DFT results

Al2B3N5 in Cm, Si substituting for B (site 2 of 3), 16.7% Si | GGA-PBEsol | cell length a 9.168 Å | lattice constant b 2.808 Å | c 6.966 Å | average distance from the impurity site to the 4 nearest atoms 1.765 Å | relative change in volume per atom 4.654 %
YScAl2O6 in R3 | MACE-MPA-0+D3(BJ) (machine-learned potential) | θD^el 671.7 K
GaAlAs2 in R3m | LDA | calculated largest eigenvalue gap in the neighborhood of the Fermi level 0.814 eV | calculated highest occupied to lowest unoccupied eigenvalue gap 0.814 eV
Ti2AlC MAX phase in P6_3/mmc, No. 194, (11-20)-oriented surface, film thickness 6.1 Å | GGA-PBEsol | near-Fermi-level density of states (DOS, window half-width ≈ 0.2 eV) 0.729 states/eV per atom
cubic Ag2O in Pn-3m | BLYP (remark: doubtful: the gap is so narrow that the bands may be crossed or inverted) | calculated band gap 0.13 eV; vs observed: band gap 1.46 eV
Pu2C3-type lanthanum sesquicarbide, neutral vacancy on the lanthanum sublattice (V_La), 40 atoms per supercell | r²SCAN | near-Fermi-level density of states (DOS, window half-width ≈ 0.4 eV) 0.457 states/eV per atom
ordered Hf0.5Zr0.5Si0.5Ge0.5O4 in I-4m2, No. 119 | GGA-PBEsol | energy relative to the composition-weighted average of HfZrSi2O8 and HfZrGe2O8 in their I-4m2 forms 5.996 meV per atom
Al6Te2SSe3, antimony replacing selenium (Sb_Se) (site 2 of 2) in a sheet, 1 of 9 replaced | GGA-PBE (remark: doubtful) | VBM depth below vacuum 5.24 eV
CaCuP in P6_3/mmc, No. 194, zinc replacing copper (Zn_Cu), 1 of 8 replaced | r²SCAN | cell length a 4.000 Å | c 8.042 Å | average distance from the impurity site to the 3 nearest atoms 2.341 Å | relative change in volume per atom 1.098 %
ordered Cd0.5Zn0.5Se in P3m1, No. 156 | PET-OMAD-S (machine-learned potential) | atomic volume 25.2 Å³ per atom
ordered In0.125Ga0.75Al0.125N in P-42m, No. 111, neutral vacancy on the gallium sublattice (V_Ga) (site 2 of 3), relative to the pure elements, supercell of 32 atoms | GGA-PBE | defect formation energy 6.91 eV
VPtSi, (110) film, about 8 Å thick (on the ordered crystal's own axes), with Pb for the outermost Si | GGA-PBEsol | VBM depth below vacuum 4.47 eV